compound	space group	method	real part ε_1 of the complex permittivity for 633 nm light	ε″(633 nm)
Ag2SnSe2	R-3m	r2SCAN	18	12